Relaxed structures from a DFT study of interstitial Ru in InAl3P4 (P-43m)

They can include metastable forms and reference structures, such as a clean host or a free molecule. Learned potentials proposed many of the starting structures, and made any amorphous part.

A periodic cell (Al36In12P48Ru, charge -2), relaxed in r2SCAN:
97
Lattice="5.5794 11.1589 5.5794 5.5794 5.5794 -11.1589 -5.5794 11.1589 -5.5794" pbc="T T T"
P 1.458 18.194 -15.274
Al 0.012 13.965 -13.957
P 1.459 15.294 -12.612
P 4.117 18.203 -12.608
Al -2.785 13.943 -11.159
Al 2.796 13.953 -11.157
Al 2.781 8.386 -11.146
In 0.011 16.762 -11.137
Al 2.78 19.534 -11.134
P 4.128 9.716 -9.7
P 1.463 12.614 -9.702
P -1.445 15.27 -9.718
P 4.13 15.287 -9.704
P 1.45 18.21 -9.675
P 7.013 18.225 -9.688
P 4.117 20.896 -9.705
Al 5.581 8.375 -8.362
Al 2.793 11.16 -8.358
Al 0.007 13.951 -8.367
Al 5.604 13.954 -8.378
Al 2.787 16.747 -8.366
Al 5.54 19.544 -8.359
Al 8.366 22.314 -8.37
Al 2.78 22.356 -8.374
Al 0.005 19.53 -8.266
P 1.518 20.923 -7.107
P 4.132 23.803 -7.053
P 4.117 7.04 -7.035
P 1.451 9.7 -7.027
P 7.035 9.709 -7.028
P -1.464 12.622 -7.043
P 4.131 12.623 -7.041
P 1.456 15.285 -7.036
P 7.034 15.315 -7.041
P 4.082 18.219 -7.029
P 9.684 18.224 -7.027
P 7.019 20.875 -7.026
In -0.002 5.591 -5.58
Al 2.798 8.374 -5.554
In 0.001 11.176 -5.58
In 5.576 11.159 -5.558
Al -2.787 13.953 -5.57
Al 2.789 13.952 -5.585
Al 8.379 13.963 -5.618
In 0.003 16.761 -5.582
In 5.553 16.765 -5.593
Ru 0.016 19.546 -5.589
Al 2.676 19.533 -5.583
In 5.549 22.326 -5.571
P 1.465 7.018 -4.114
P -1.446 9.702 -4.129
P 4.141 9.695 -4.102
P 1.464 12.616 -4.117
P 7.05 12.647 -4.145
P -1.453 15.288 -4.125
P 4.137 15.273 -4.134
P 9.712 15.296 -4.141
P 1.518 18.155 -4.055
P 7.028 18.203 -4.113
P 4.098 20.856 -4.141
Al 0 19.536 -2.895
Al 2.799 5.541 -2.78
Al 0.025 8.375 -2.78
Al 2.799 11.144 -2.782
Al -2.778 11.16 -2.786
Al 5.581 13.942 -2.798
Al -0.004 13.952 -2.79
Al 2.782 16.698 -2.797
Al 8.368 16.735 -2.793
Al 5.554 19.537 -2.796
Al 2.783 22.307 -2.798
P -1.456 7.039 -1.463
P 4.056 6.999 -1.522
P 4.119 12.623 -1.46
P 7.033 15.278 -1.455
P -1.448 18.22 -1.498
P 4.113 18.182 -1.467
P 1.442 20.858 -1.478
P 1.441 4.11 -1.445
P 1.478 9.697 -1.439
P 1.448 15.271 -1.441
In 0.024 5.604 0.01
Al 2.895 8.374 0.003
In 0.02 11.159 -0.004
In 5.58 11.156 -0.004
Al 2.781 13.94 0.004
In -0.012 16.764 -0.028
Al 2.785 19.536 -0.023
P 1.487 7.053 1.45
P 1.466 18.203 1.449
P 4.059 9.762 1.517
P 7.037 12.62 1.457
P 4.124 15.277 1.454
Al 2.794 5.588 2.786
Al 2.784 11.195 2.781
Al 5.578 13.942 2.794
In 5.588 11.17 5.552

A periodic cell (Al36In12P48Ru, charge -1, atomic moments summing to 0.8 μB), relaxed in r2SCAN:
97
Lattice="5.5794 11.1589 5.5794 5.5794 5.5794 -11.1589 -5.5794 11.1589 -5.5794" pbc="T T T"
Al -0.009 13.956 -13.946
P 4.119 12.629 -12.618
P 1.452 15.286 -12.603
P 4.094 23.797 -12.612
In 0.006 11.172 -11.154
In -0.004 16.761 -11.164
In 5.573 16.754 -11.157
Al 2.788 19.54 -11.173
In 5.563 22.347 -11.165
In 5.587 11.201 -11.133
Al 2.796 13.956 -11.141
P 4.137 9.685 -9.732
P 1.473 12.604 -9.686
P 7.017 12.666 -9.662
P -1.443 15.286 -9.707
P 4.127 15.302 -9.697
P 1.453 18.216 -9.706
P 4.139 20.855 -9.717
P 7.038 23.786 -9.695
Al 5.587 8.375 -8.372
Al 2.78 11.087 -8.382
Al -2.791 11.161 -8.366
Al 8.358 11.181 -8.371
Al 0.018 13.956 -8.363
Al 2.78 16.744 -8.378
Al 5.589 19.534 -8.385
Al 2.803 22.275 -8.356
Al 5.524 13.974 -8.286
P 4.042 12.561 -7.12
P 4.092 18.237 -7.064
P 4.115 7.055 -7.044
P 1.43 9.687 -7.023
P 7.031 9.721 -7.04
P -1.458 12.629 -7.04
P 1.461 15.303 -7.032
P 7.086 15.338 -7.025
P 1.442 20.855 -7.022
P 7.034 20.864 -7.037
P 4.122 23.768 -7.036
Al 2.794 2.797 -5.587
Al -2.79 8.383 -5.577
Al 2.787 8.376 -5.572
In 0.027 11.2 -5.572
In 5.581 11.182 -5.578
Al 8.319 13.949 -5.554
Al -2.788 13.96 -5.577
Al 2.873 13.975 -5.636
Ru 5.505 14.021 -5.618
In 11.138 16.748 -5.575
In 0.003 16.754 -5.585
In 5.557 16.826 -5.613
Al 2.772 19.535 -5.568
Al 8.372 19.521 -5.59
P 1.455 7.037 -4.119
P -1.443 9.72 -4.133
P 4.119 9.721 -4.129
P -4.117 12.616 -4.125
P 7.1 12.579 -4.058
P 1.497 12.665 -4.143
P -1.457 15.302 -4.126
P 4.139 15.338 -4.066
P 9.696 15.287 -4.12
P 1.446 18.208 -4.109
P 7.04 18.21 -4.116
P 4.122 20.866 -4.125
Al 0.002 2.803 -2.791
Al -2.786 5.581 -2.791
Al 2.79 5.575 -2.791
Al 0.003 8.381 -2.789
Al 5.565 8.381 -2.792
Al -2.79 11.154 -2.79
Al 2.788 11.181 -2.801
Al 5.606 13.946 -2.831
Al 0.01 13.958 -2.806
Al 2.771 16.74 -2.789
Al 8.367 16.738 -2.79
Al -0.022 19.539 -2.783
Al 5.568 19.524 -2.786
P 4.106 7.046 -1.459
P 1.454 9.722 -1.458
P -1.459 12.626 -1.475
P 4.126 12.635 -1.483
P 1.442 15.296 -1.453
P 7.041 15.285 -1.461
P 4.104 18.201 -1.462
P 1.445 20.873 -1.451
P 1.447 4.14 -1.444
Al 2.775 8.379 0.009
In 5.574 11.188 -0.017
Al 2.796 13.959 -0.021
In 5.585 16.747 -0.021
P 4.128 9.717 1.44
P 1.469 12.627 1.446
P 4.129 15.293 1.444
P 7.043 12.627 1.458
Al 2.79 11.158 2.768
P 4.116 12.619 4.102

A periodic cell (Al36In12P48Ru, charge +1, atomic moments summing to 0.8 μB), relaxed in r2SCAN:
97
Lattice="5.5794 11.1589 5.5794 5.5794 5.5794 -11.1589 -5.5794 11.1589 -5.5794" pbc="T T T"
P 1.399 18.204 -15.276
Al 2.645 16.69 -13.881
Al 2.77 22.268 -13.937
P 1.389 15.238 -12.568
In 5.554 11.199 -11.16
Al 2.775 19.542 -11.197
In 5.58 22.339 -11.155
Al -2.786 13.937 -11.148
Al 2.777 13.939 -11.139
In -0.022 16.746 -11.123
P 4.115 9.706 -9.728
P 1.43 12.614 -9.684
P -1.458 15.265 -9.675
P 4.136 15.288 -9.728
P 1.484 18.19 -9.712
P 4.122 20.855 -9.731
Al 5.544 8.38 -8.358
Al 2.811 11.171 -8.399
Al 5.6 13.946 -8.392
Al 2.813 16.739 -8.377
Al 0.02 19.507 -8.366
Al 5.574 19.529 -8.383
Al 2.785 22.298 -8.378
Al 5.551 25.083 -8.38
Al -2.791 11.146 -8.319
Al -0.004 13.945 -8.313
P 1.531 9.629 -7.103
P 4.131 12.624 -7.059
P 9.674 18.197 -7.058
P 4.111 7.014 -7.04
P 6.999 9.699 -7.033
P 1.485 15.276 -7.041
P 7.038 15.274 -7.047
P 4.125 18.204 -7.038
P 1.461 20.849 -7.035
P 7.021 20.869 -7.044
P 4.106 23.759 -7.04
P -1.468 12.616 -6.919
In 0.203 11.081 -5.66
In -0.006 5.586 -5.583
Al 2.815 8.333 -5.561
Al -2.793 8.418 -5.579
In 5.57 11.173 -5.575
Al 8.361 13.931 -5.593
Al -2.934 14.017 -5.63
Al 2.834 13.963 -5.588
In 0.017 16.693 -5.588
In 5.59 16.739 -5.599
In 11.119 16.733 -5.599
Al 2.783 19.519 -5.571
Al 8.354 19.529 -5.596
In 5.566 22.314 -5.578
P 1.434 7.054 -4.115
P 4.145 9.682 -4.126
P -1.467 9.826 -4.121
Ru -1.492 12.602 -4.149
P 1.538 12.611 -4.115
P 7.037 12.608 -4.122
P -1.467 15.202 -4.119
P 4.149 15.291 -4.121
P 9.691 15.267 -4.135
P 1.444 18.176 -4.118
P 7.046 18.184 -4.131
P 4.115 20.863 -4.108
Al 2.781 5.588 -2.801
Al -0.005 8.423 -2.789
Al 2.841 11.134 -2.772
Al 5.594 13.947 -2.784
Al 0.123 13.974 -2.761
Al 2.811 16.75 -2.793
Al 8.359 16.714 -2.792
Al -0.012 19.512 -2.795
Al 5.571 19.499 -2.819
P 1.387 4.166 -1.501
P 4.133 7.006 -1.455
P -1.472 7.069 -1.476
P 1.481 9.697 -1.458
P -1.476 12.627 -1.54
P -1.471 18.171 -1.477
P 1.43 20.857 -1.453
P 4.146 12.613 -1.448
P 1.497 15.31 -1.426
P 7.035 15.277 -1.436
P 4.117 18.221 -1.447
Al 2.811 8.354 -0.002
In 0.007 11.156 -0.048
In 5.604 11.152 0.011
Al 2.807 13.933 0.009
P 1.483 7.018 1.45
P 4.132 9.697 1.446
P 1.441 12.611 1.438
P 4.119 15.289 1.449
P 7.059 12.608 1.484
P 1.473 18.215 1.455
Al 2.78 11.144 2.767
Al 5.553 13.934 2.766
Al 2.786 16.739 2.787

A periodic cell (Al18In6P24Ru, atomic moments summing to 1.5 μB), relaxed in r2SCAN:
49
Lattice="-5.5794 -5.5794 5.5794 -5.5794 5.5794 5.5794 -5.5794 0 -11.1589" pbc="T T T"
P -7.05 1.43 -7.077
Al -8.367 -2.778 -5.671
In -11.135 0.002 -5.588
In -5.474 0.092 -5.647
Al -8.367 2.766 -5.621
P -7.002 -1.411 -4.331
P -9.676 -4.097 -4.127
P -9.679 1.447 -4.132
Al -11.232 -2.779 -2.831
Al -5.568 -2.722 -2.757
Al -8.327 0.007 -2.778
Al -2.764 0.02 -2.818
Al -11.162 2.765 -2.814
Ru -8.073 -2.52 -2.531
P -9.887 -1.415 -1.469
P -4.086 -1.42 -1.462
P -12.614 1.428 -1.492
P -7.015 1.481 -1.465
P -9.715 4.089 -1.482
Al -8.315 -2.723 -0.029
In -5.566 0.016 -0.025
Al -8.354 2.808 -0.016
In -11.178 0.092 0.077
P -9.651 -4.075 1.435
P -12.614 -1.484 1.403
P -7.018 -1.414 1.445
P -4.113 1.464 1.433
P -7.018 4.127 1.446
P -9.683 1.509 1.48
Al -11.155 -2.777 2.757
Al -5.59 -2.776 2.762
Al -13.947 -0.076 2.761
Al -8.358 0.024 2.785
Al -2.795 -0.016 2.755
Al -5.572 2.781 2.776
P -7.017 -4.122 4.097
P -9.688 -1.458 4.084
P -4.148 -1.45 4.076
P -12.586 1.265 4.131
P -7.018 1.459 4.123
Al -8.372 -2.8 5.533
In -11.059 -0.032 5.633
Al -8.343 2.805 5.559
P -7.061 -1.449 6.967
P -9.669 1.487 7.04
P -7.019 4.124 7.018
Al -8.359 -0.018 8.346
P -9.697 -1.462 9.677
In -11.143 0 11.136

A periodic cell (Al18In6P24Ru, atomic moments summing to 1.6 μB), relaxed in r2SCAN with forces of up to 0.14 eV/Å left:
49
Lattice="-5.5794 -5.5794 5.5794 -5.5794 5.5794 5.5794 -5.5794 0 -11.1589" pbc="T T T"
Al -8.342 0.014 -8.37
P -9.678 -1.435 -7.041
P -7.009 1.465 -7.041
P -9.692 4.119 -7.028
In -11.139 -5.559 -5.593
Al -8.349 -2.777 -5.582
In -5.556 0.016 -5.58
Al -8.356 2.78 -5.59
P -9.675 -4.124 -4.131
P -12.564 -1.466 -4.139
P -7.02 -1.429 -4.126
P -9.702 1.466 -4.135
Al -11.119 -2.791 -2.791
Al -5.6 -2.773 -2.77
Al -13.908 -0.06 -2.787
Al -8.365 0.016 -2.805
Al -2.741 0.031 -2.825
Al -11.17 2.791 -2.807
P -7.102 -4.142 -1.545
P -9.682 -1.432 -1.462
P -4.088 -1.386 -1.474
P -12.614 1.456 -1.466
P -7.045 1.504 -1.488
P -9.719 4.109 -1.461
Al -8.343 -2.788 -0.044
Ru -5.616 -2.719 0.016
In -11.141 0.022 -0.008
In -5.537 0.16 -0.033
Al -8.373 2.808 -0.001
P -9.673 -4.103 1.442
P -12.592 -1.464 1.419
P -1.443 -1.426 1.442
P -7.014 4.137 1.439
P -7.019 -1.379 1.458
P -9.706 1.484 1.463
P -4.082 1.504 1.474
Al -11.137 -2.77 2.766
Al -5.521 -2.784 2.776
Al -13.959 -0.069 2.753
Al -8.387 0.035 2.803
Al -5.574 2.809 2.795
P -7.004 -4.102 4.105
P -9.688 -1.448 4.121
P -7.037 1.479 4.121
Al -8.332 -2.772 5.568
In -11.15 0.001 5.559
In -5.57 0.018 5.557
Al -8.367 2.81 5.595
P -9.612 1.452 7.087

A periodic cell (Al18In6P24Ru, atomic moments summing to 1.6 μB), relaxed in r2SCAN with forces of up to 0.15 eV/Å left:
49
Lattice="-5.5794 -5.5794 5.5794 -5.5794 5.5794 5.5794 -5.5794 0 -11.1589" pbc="T T T"
P -7.032 -1.449 -9.692
Al -8.358 0.009 -8.361
P -9.697 -1.436 -7.014
P -7.025 1.463 -7.021
Al -8.367 -2.786 -5.569
In -5.582 -0.004 -5.566
Al -8.358 2.796 -5.564
In -11.156 5.577 -5.575
In -11.133 0.027 -5.547
P -9.685 -4.141 -4.127
P -12.581 -1.515 -4.089
P -7.05 -1.44 -4.106
P -9.697 1.476 -4.099
Al -11.105 -2.813 -2.77
Al -5.596 -2.773 -2.768
Al -13.91 -0.021 -2.774
Al -8.373 0.013 -2.766
Al -2.803 0.005 -2.765
Al -11.165 2.801 -2.771
Al -5.592 2.771 -2.778
P -7.066 -4.105 -1.444
P -15.26 -1.449 -1.437
P -9.698 -1.445 -1.432
P -4.135 -1.448 -1.439
P -12.612 1.461 -1.442
P -7.042 1.459 -1.421
P -9.7 4.127 -1.435
Al -8.381 -2.778 0.035
In -11.165 0.003 0.017
In -5.586 -0.005 0.027
Al -8.388 2.783 0.033
P -9.708 -4.13 1.468
P -12.607 -1.453 1.478
P -7.069 -1.425 1.485
P -9.736 1.464 1.485
P -4.116 1.451 1.461
P -7.055 4.103 1.498
Al -13.952 -0.004 2.801
Al -8.393 0.041 2.822
Al -5.523 2.801 2.79
Al -5.654 -2.722 2.868
P -9.703 -1.476 4.122
P -7.004 1.495 4.081
P -7.053 -4.126 4.153
Al -8.369 -2.791 5.611
In -11.266 -0.046 5.556
Al -8.344 2.808 5.564
Ru -8.515 0.24 5.81
P -9.802 1.534 7.137

A periodic cell (Al18In6P24Ru, charge -2), relaxed in r2SCAN:
49
Lattice="-5.5794 -5.5794 5.5794 -5.5794 5.5794 5.5794 -5.5794 0 -11.1589" pbc="T T T"
Al -8.362 0.001 -8.351
P -7.021 1.491 -7.067
P -9.7 -1.457 -7.022
In -11.15 -0.004 -5.569
In -5.529 0.052 -5.649
Al -8.355 2.78 -5.567
Al -8.378 -2.777 -5.486
P -9.795 -4.206 -4.219
P -6.959 -1.355 -4.206
P -12.599 -1.456 -4.114
P -9.7 1.448 -4.119
Al -11.062 -2.777 -2.803
Ru -8.351 -2.814 -2.795
Al -5.684 -2.782 -2.781
Al -8.369 -0.072 -2.791
Al -13.92 0.005 -2.766
Al -2.823 0.007 -2.815
Al -11.15 2.781 -2.775
Al -5.593 2.781 -2.803
P -4.143 -1.458 -1.471
P -7.041 1.449 -1.459
P -9.679 4.134 -1.484
P -9.783 -1.361 -1.382
P -12.634 1.489 -1.428
Al -8.36 -2.776 -0.093
In -5.588 -0.004 -0.014
Al -8.388 2.782 -0.012
In -11.213 0.052 0.069
P -9.689 -4.089 1.428
P -7.042 -1.454 1.439
P -4.117 1.444 1.446
P -12.643 -1.445 1.483
P -9.721 1.49 1.487
P -7.048 4.092 1.478
Al -5.582 -2.777 2.788
Al -8.38 0.002 2.772
Al -13.949 0.087 2.788
Al -5.584 2.756 2.79
P -7.046 -4.137 4.098
P -9.678 -1.487 4.117
P -7.047 1.443 4.137
P -4.114 4.09 4.101
P -12.53 1.366 4.225
In -5.625 5.506 5.531
Al -8.34 -2.798 5.583
In -11.115 -0.074 5.628
Al -8.404 2.784 5.576
P -7.062 4.092 7.042
P -9.695 1.443 7.062

A periodic cell (Al18In6P24Ru, charge +1, atomic moments summing to 0.8 μB), relaxed in r2SCAN:
49
Lattice="-5.5794 -5.5794 5.5794 -5.5794 5.5794 5.5794 -5.5794 0 -11.1589" pbc="T T T"
P -7.028 -1.459 -9.668
P -7.028 1.465 -7.044
P -9.713 4.097 -7.02
Al -8.465 -2.639 -5.614
In -5.572 0.036 -5.573
Al -8.389 2.757 -5.579
In -11.132 5.56 -5.561
P -9.647 -4.113 -4.114
P -12.621 -1.432 -4.094
P -7.043 -1.4 -4.111
P -9.754 1.474 -4.105
Al -11.152 -2.79 -2.802
Al -2.754 0.036 -2.782
Al -8.364 0.064 -2.8
Al -5.567 2.763 -2.773
Al -5.511 -2.648 -2.726
Al -13.971 -0.001 -2.727
Al -11.188 2.783 -2.724
P -7.016 -4.11 -1.531
P -9.636 -1.488 -1.527
P -4.076 -1.383 -1.405
P -7.048 1.474 -1.423
P -9.734 4.108 -1.414
P -12.656 1.472 -1.317
In -11.083 -0.179 -0.065
Al -8.354 -2.797 -0.025
In -5.592 0.024 0.026
Al -8.401 2.791 0.027
P -7.054 -1.453 1.445
Ru -12.611 1.505 1.445
P -9.677 -4.114 1.453
P -12.619 -1.516 1.462
P -9.8 1.468 1.469
P -4.128 1.479 1.462
P -7.048 4.141 1.45
Al -5.599 -2.782 2.785
Al -13.978 -0.106 2.823
Al -8.414 -0.005 2.783
Al -2.786 0.029 2.776
Al -5.598 2.797 2.786
P -9.695 -1.476 4.12
P -4.182 -1.38 4.085
P -7.079 1.469 4.103
P -7.008 -4.108 4.161
Al -8.363 -2.776 5.601
In -11.138 -0.019 5.551
In -5.632 0.035 5.584
Al -8.361 2.8 5.601
P -9.702 1.46 7.05

A periodic cell (Al18In6P24Ru, charge +2), relaxed in HSE06 with forces of up to 0.16 eV/Å left:
49
Lattice="-5.5794 -5.5794 5.5794 -5.5794 5.5794 5.5794 -5.5794 0 -11.1589" pbc="T T T"
P -7.019 -1.443 -9.666
Al -8.366 0.04 -8.369
P -7.04 1.471 -6.995
Al -8.498 -2.676 -5.667
In -5.598 -0.007 -5.552
Al -8.393 2.834 -5.57
In -11.129 5.552 -5.578
P -9.631 -4.116 -4.106
P -7.054 -1.538 -4.105
P -12.612 -1.438 -4.095
P -9.715 1.472 -4.112
Al -11.171 -2.804 -2.791
Al -13.98 -0.011 -2.752
Al -8.363 0.016 -2.81
Al -2.769 0.045 -2.784
Al -11.187 2.772 -2.754
Al -5.476 -2.677 -2.675
P -7.021 -4.114 -1.526
P -9.616 -1.536 -1.543
P -7.055 1.475 -1.464
P -4.065 -1.375 -1.382
P -9.767 4.076 -1.392
P -12.658 1.461 -1.332
In -11.035 -0.145 -0.148
Al -8.363 -2.811 0.003
In -5.6 0.042 0.022
Al -8.4 2.776 0.021
P -7.071 -1.436 1.439
P -7.067 4.137 1.444
P -9.729 -4.112 1.462
P -12.627 -1.337 1.468
Ru -12.612 1.448 1.453
P -9.834 1.456 1.466
P -4.128 1.479 1.464
Al -5.617 -2.782 2.772
Al -11.162 -2.746 2.807
Al -8.426 -0.01 2.798
Al -5.611 2.79 2.778
Al -14.047 -0.082 2.903
P -9.695 -1.472 4.142
P -4.202 -1.375 4.072
P -7.085 1.468 4.101
P -4.146 4.104 4.116
P -7.005 -4.116 4.16
Al -8.355 -2.788 5.604
In -11.137 -0.023 5.573
In -5.63 0.046 5.587
Al -8.352 2.793 5.615
P -9.714 1.461 7.049

A periodic cell (Al18In6P24Ru, charge +1, net moment 1 μB), relaxed in HSE06 with forces of up to 0.13 eV/Å left:
49
Lattice="-5.5794 -5.5794 5.5794 -5.5794 5.5794 5.5794 -5.5794 0 -11.1589" pbc="T T T"
P -7.051 -1.465 -9.644
P -7.079 1.464 -6.977
Al -8.54 -2.709 -5.609
In -5.609 -0.014 -5.554
In -11.197 0.042 -5.535
Al -8.398 2.842 -5.541
P -9.775 -4.121 -4.097
P -7.055 -1.528 -4.109
P -9.717 1.477 -4.08
Al -11.235 -2.802 -2.778
Al -8.355 0.002 -2.802
Al -2.776 0.037 -2.806
Al -13.98 0.008 -2.721
Al -11.203 2.763 -2.717
P -7.022 -4.117 -1.538
P -9.655 -1.526 -1.539
P -7.014 1.471 -1.49
P -4.069 -1.413 -1.426
P -9.751 4.08 -1.392
P -12.665 1.459 -1.301
In -10.982 -0.085 -0.076
Al -8.354 -2.809 -0.032
In -5.577 0.021 -0.007
In -0.044 -0.022 0.016
Al -8.322 2.79 -0.003
P -9.715 -4.109 1.436
P -7.038 -1.458 1.42
Ru -12.658 1.448 1.442
P -9.649 1.455 1.448
P -7.022 4.158 1.435
P -12.63 -1.333 1.466
P -4.138 1.473 1.462
Al -5.612 -2.795 2.771
Al -11.151 -2.737 2.769
Al -8.341 -0.009 2.791
Al -2.811 0.028 2.805
Al -11.031 2.831 2.821
Al -5.594 2.806 2.79
Al -14.085 -0.044 2.866
P -7.042 -4.11 4.139
P -9.681 -1.454 4.112
P -4.214 -1.394 4.099
P -7.045 1.471 4.128
P -4.156 4.125 4.149
In -11.126 0.004 5.543
Al -8.376 -2.778 5.597
Al -8.358 2.79 5.612
P -7.072 -1.425 7.07
P -9.706 1.457 7.05

A periodic cell (Al18In6P24Ru, net moment 2 μB), relaxed in HSE06 with forces of up to 0.11 eV/Å left:
49
Lattice="-5.5794 -5.5794 5.5794 -5.5794 5.5794 5.5794 -5.5794 0 -11.1589" pbc="T T T"
P -7.037 1.455 -7.042
P -9.696 4.111 -7.039
Al -8.429 -2.731 -5.64
In -5.589 0.002 -5.572
Al -8.363 2.786 -5.578
P -9.701 -4.127 -4.122
P -7.04 -1.451 -4.119
P -9.712 1.46 -4.127
P -12.607 4.122 -4.121
Al -11.165 -2.81 -2.813
Al -13.946 -0.003 -2.779
Al -8.347 0.022 -2.813
Al -2.766 0.012 -2.8
Al -11.177 2.768 -2.782
Al -5.58 2.784 -2.8
Al -5.522 -2.733 -2.732
P -7.035 -4.128 -1.457
P -9.637 -1.513 -1.524
P -4.083 -1.42 -1.424
P -12.621 1.445 -1.434
P -7.033 1.462 -1.448
P -9.734 4.083 -1.42
In -11.07 -0.111 -0.092
Al -8.349 -2.811 0.003
In -16.718 -0.012 -0.002
In -5.587 0.007 0.009
Al -8.373 2.769 0.021
P -4.125 1.466 1.45
P -9.696 -4.128 1.455
P -12.614 -1.459 1.454
P -7.042 -1.453 1.455
P -9.727 1.444 1.457
Ru -12.632 1.471 1.465
P -7.028 4.119 1.451
Al -5.589 -2.798 2.771
Al -14.003 -0.066 2.843
Al -8.385 -0.001 2.787
Al -2.783 0.013 2.77
Al -5.581 2.787 2.792
P -7.019 -4.128 4.127
P -9.703 -1.468 4.116
P -4.159 -1.418 4.085
P -7.045 1.453 4.12
Al -8.365 -2.793 5.57
In -11.153 -0.01 5.564
In -5.597 0.007 5.588
Al -8.358 2.781 5.595
P -7.044 -1.461 7.034
P -9.703 1.444 7.035

A periodic cell (Al18In6P24Ru, charge -1, net moment 1 μB), relaxed in HSE06:
49
Lattice="-5.5794 -5.5794 5.5794 -5.5794 5.5794 5.5794 -5.5794 0 -11.1589" pbc="T T T"
P -7.022 -1.444 -9.712
P -7.009 1.462 -7.053
P -9.67 -1.45 -7.048
P -9.703 4.114 -7.023
Al -8.344 -2.778 -5.577
In -5.546 0.03 -5.574
Al -8.356 2.777 -5.596
P -9.673 -4.135 -4.13
P -12.571 -1.464 -4.136
P -7.015 -1.424 -4.126
P -9.705 1.464 -4.138
Al -11.114 -2.786 -2.796
Al -13.923 -0.041 -2.782
Al -8.364 0.016 -2.802
Al -2.781 0.045 -2.817
Al -11.17 2.787 -2.796
Al -5.62 -2.755 -2.718
P -7.095 -4.175 -1.55
P -9.68 -1.43 -1.454
P -4.052 -1.395 -1.452
P -12.606 1.448 -1.453
P -7.044 1.502 -1.486
P -9.718 4.108 -1.455
Al -8.262 -2.754 -0.064
Ru -5.639 -2.711 -0.05
In -11.121 0.035 0.011
In -5.58 0.095 -0.033
Al -8.364 2.811 0.011
P -9.652 -4.064 1.412
P -12.582 -1.473 1.413
P -7.025 4.156 1.448
P -7.005 -1.387 1.511
P -9.713 1.515 1.486
P -4.1 1.491 1.453
Al -5.535 -2.779 2.739
Al -11.123 -2.773 2.771
Al -13.944 -0.07 2.763
Al -8.366 0.045 2.786
Al -2.773 0.011 2.774
Al -5.582 2.803 2.782
P -7.008 -4.098 4.092
P -9.682 -1.433 4.113
P -7.037 1.483 4.132
In -5.568 0.004 5.546
In -5.58 -5.56 5.564
Al -8.342 -2.775 5.56
In -11.14 0.021 5.568
Al -8.402 2.8 5.596
P -9.628 1.42 7.086

A periodic cell (Al18In6P24Ru, charge -2), relaxed in HSE06:
49
Lattice="-5.5794 -5.5794 5.5794 -5.5794 5.5794 5.5794 -5.5794 0 -11.1589" pbc="T T T"
Al -8.322 -0.038 -8.334
P -9.635 -1.5 -6.998
P -6.991 1.43 -7.004
P -9.689 4.052 -7.013
Al -8.213 -2.813 -5.564
In -5.534 -0.056 -5.559
In -11.089 -0.041 -5.539
Al -8.337 2.751 -5.532
In -11.1 5.53 -5.526
P -9.638 -4.126 -4.135
P -12.567 -1.521 -4.118
P -9.698 1.451 -4.071
P -12.574 4.08 -4.081
P -7.059 -1.442 -4.032
Al -11.096 -2.831 -2.766
Al -13.91 -0.084 -2.767
Al -8.337 0.016 -2.754
Al -2.756 -0.039 -2.772
Al -5.568 2.747 -2.762
Al -11.134 2.764 -2.657
P -6.965 -4.125 -1.457
P -12.637 1.366 -1.494
P -9.595 4.132 -1.507
P -9.658 -1.483 -1.428
P -4.085 -1.501 -1.447
P -7.027 1.452 -1.393
Al -8.322 -2.83 0.011
In -11.116 -0.033 0.021
In -5.554 -0.045 -0.005
Ru -11.103 2.764 0.014
Al -8.453 2.763 0.035
P -9.668 -4.152 1.477
P -12.58 -1.476 1.483
P -6.969 -1.518 1.484
P -4.098 1.401 1.485
P -7.021 4.082 1.467
P -9.608 1.365 1.55
Al -11.107 2.768 2.711
Al -5.507 -2.841 2.823
Al -8.334 -0.085 2.819
Al -13.908 0.02 2.808
Al -5.577 2.739 2.807
P -6.98 -4.179 4.15
P -9.672 -1.525 4.169
P -6.997 1.389 4.164
Al -8.33 -2.859 5.606
In -11.149 -0.04 5.584
Al -8.33 2.751 5.605
P -9.665 1.39 7.047

A periodic cell (Al18In6P24Ru, charge +4), relaxed in HSE06 with forces of up to 0.13 eV/Å left:
49
Lattice="-5.5794 -5.5794 5.5794 -5.5794 5.5794 5.5794 -5.5794 0 -11.1589" pbc="T T T"
P -7.019 -1.452 -9.65
P -7.119 1.37 -7.01
Al -8.395 -2.844 -5.77
In -5.441 0.112 -5.678
Al -8.393 2.752 -5.588
P -7.075 -1.524 -4.242
P -9.74 1.437 -4.159
P -9.459 -3.908 -3.865
Al -11.379 -2.844 -2.821
Al -2.745 -0.022 -2.751
Al -8.379 0.157 -2.787
Al -11.158 2.753 -2.803
Al -5.587 2.774 -2.76
Ru -8.07 -2.519 -2.489
P -15.244 -1.463 -1.453
P -9.842 -1.534 -1.505
P -12.587 1.382 -1.522
P -4.081 -1.443 -1.405
P -7.007 1.439 -1.421
P -9.73 4.033 -1.42
In -5.555 -0.006 0.026
Al -8.325 2.781 0.01
In -11.238 0.113 0.137
Al -8.364 -2.791 0.18
P -12.58 -1.551 1.409
P -9.697 -4.156 1.528
P -7.005 -1.442 1.478
P -9.618 1.427 1.47
P -4.134 1.46 1.464
P -7.041 4.124 1.468
Al -5.586 -2.809 2.783
Al -13.956 -0.215 2.77
Al -8.32 -0.013 2.842
Al -2.848 -0.03 2.765
Al -10.961 2.788 2.809
Al -5.58 2.775 2.8
P -7.026 -4.094 4.143
P -9.707 -1.461 4.092
P -4.166 -1.468 4.087
P -12.646 1.318 4.093
P -7.011 1.454 4.143
In -5.707 5.433 5.45
Al -8.418 -2.81 5.571
In -5.595 -0.044 5.569
Al -8.317 2.777 5.588
In -10.995 -0.104 5.729
P -7.096 -1.467 6.982
P -9.667 1.496 7.059
Al -8.378 -0.031 8.336
